{"formula": "surface reaction HCN* → CH* + N* on the Si-terminated MnP-type RhSi(011) surface (axes b < a < c)", "xc": "rev-vdW-DF2", "transition-state C–N bond length for the bond being broken [Å]": 2.01, "magnitude of the TS imaginary frequency with the slab atoms held fixed [cm⁻¹]": 395, "q_Bader(ads) at the TS [e]": -2.04, "zero-point energy contribution to the forward activation barrier [eV]": -0.06}
{"formula": "reaction CNH2* → NH2* + C* on Si-terminated TiSi(210) (axes b < c < a)", "xc": "rev-vdW-DF2", "transition-state C–N bond length for the bond being broken [Å]": 2.18, "magnitude of the TS imaginary frequency with the slab atoms held fixed [cm⁻¹]": 370, "q_Bader(ads) at the TS [e]": -1.82, "zero-point energy contribution to the forward activation barrier [eV]": -0.11}
{"formula": "CH2N* dissociation to CH2* + N* on the Al3Sc(111) surface exposing both Al and Sc", "xc": "rev-vdW-DF2", "transition-state C–N bond length for the bond being broken [Å]": 2.21, "magnitude of the TS imaginary frequency with the slab atoms held fixed [cm⁻¹]": 353, "q_Bader(ads) at the TS [e]": -2.63, "zero-point energy contribution to the forward activation barrier [eV]": -0.09}
{"formula": "elementary step HCN* + * → CH* + N* on Ru(10-15)", "xc": "rev-vdW-DF2", "transition-state C–N bond length for the bond being broken [Å]": 2.04, "magnitude of the TS imaginary frequency with the slab atoms held fixed [cm⁻¹]": 373, "q_Bader(ads) at the TS [e]": -1.12, "zero-point energy contribution to the forward activation barrier [eV]": -0.05}
{"formula": "reaction CN* → C* + N* on Si-terminated TaSi2(10-12)", "xc": "rev-vdW-DF2", "transition-state C–N bond length for the bond being broken [Å]": 1.88, "magnitude of the TS imaginary frequency with the slab atoms held fixed [cm⁻¹]": 416, "q_Bader(ads) at the TS [e]": -2.98, "zero-point energy contribution to the forward activation barrier [eV]": -0.05}
{"formula": "reaction Me-amd* → CH3CNCH3* + CH3N* on Si-terminated IrSi(011) (axes b < a < c)", "case": "Me-amd: N,N'-dimethylacetamidinate", "xc": "rev-vdW-DF2", "transition-state C–N bond length for the bond being broken [Å]": 2.01, "magnitude of the TS imaginary frequency with the slab atoms held fixed [cm⁻¹]": 239, "q_Bader(ads) at the TS [e]": -1.44, "zero-point energy contribution to the forward activation barrier [eV]": -0.10}
{"formula": "the reaction CH3N(CH)CH* → CH3NCH* + CH* on Al/Rh-terminated RhAl(110)", "xc": "rev-vdW-DF2", "transition-state C–N bond length for the bond being broken [Å]": 2.02, "magnitude of the TS imaginary frequency with the slab atoms held fixed [cm⁻¹]": 342, "q_Bader(ads) at the TS [e]": -0.79, "zero-point energy contribution to the forward activation barrier [eV]": -0.11}
{"formula": "CH3CHCHN(CH3)CH3(ads) → N(CH3)2(ads) + CH3CHCH(ads) on mixed-terminated (Ni/Si) NiSi(111)", "xc": "rev-vdW-DF2", "transition-state C–N bond length for the bond being broken [Å]": 2.37, "magnitude of the TS imaginary frequency with the slab atoms held fixed [cm⁻¹]": 235, "q_Bader(ads) at the TS [e]": -1.72, "zero-point energy contribution to the forward activation barrier [eV]": -0.14}
{"formula": "CH3NCNCH2* dissociation to CH3NCN* + CH2* on CoSi2(111)-Si", "xc": "rev-vdW-DF2", "transition-state C–N bond length for the bond being broken [Å]": 2.13, "magnitude of the TS imaginary frequency with the slab atoms held fixed [cm⁻¹]": 292, "q_Bader(ads) at the TS [e]": -1.86, "zero-point energy contribution to the forward activation barrier [eV]": -0.09}
{"formula": "dissociation step *CNH2 → *NH2 + *C on the (110) facet of NiAl terminated by both Al and Ni", "xc": "rev-vdW-DF2", "transition-state C–N bond length for the bond being broken [Å]": 2.20, "magnitude of the TS imaginary frequency with the slab atoms held fixed [cm⁻¹]": 232, "q_Bader(ads) at the TS [e]": -1.97, "zero-point energy contribution to the forward activation barrier [eV]": -0.06}
{"formula": "elementary step CH3C(O)N* + * → CH3CO* + N* on Ni(111)", "xc": "rev-vdW-DF2", "transition-state C–N bond length for the bond being broken [Å]": 1.98, "magnitude of the TS imaginary frequency with the slab atoms held fixed [cm⁻¹]": 281, "q_Bader(ads) at the TS [e]": -0.91, "zero-point energy contribution to the forward activation barrier [eV]": -0.06}
{"formula": "dissociation of adsorbed CCN into C2* and N* on Si-terminated t-WSi2(112) (tetragonal)", "xc": "rev-vdW-DF2", "remark": "a much lower path may exist", "transition-state C–N bond length for the bond being broken [Å]": 2.07, "magnitude of the TS imaginary frequency with the slab atoms held fixed [cm⁻¹]": 251, "q_Bader(ads) at the TS [e]": -4.16, "zero-point energy contribution to the forward activation barrier [eV]": -0.06}
{"formula": "dissociation step *CNH → *NH + *C on the (111) facet of Cu", "xc": "rev-vdW-DF2", "transition-state C–N bond length for the bond being broken [Å]": 2.12, "magnitude of the TS imaginary frequency with the slab atoms held fixed [cm⁻¹]": 283, "q_Bader(ads) at the TS [e]": -1.10, "zero-point energy contribution to the forward activation barrier [eV]": 0.00}
{"formula": "elementary step NCCN* + * → CCN* + N* on Rh(211)", "xc": "rev-vdW-DF2", "transition-state C–N bond length for the bond being broken [Å]": 2.10, "magnitude of the TS imaginary frequency with the slab atoms held fixed [cm⁻¹]": 322, "q_Bader(ads) at the TS [e]": -0.97, "zero-point energy contribution to the forward activation barrier [eV]": -0.01}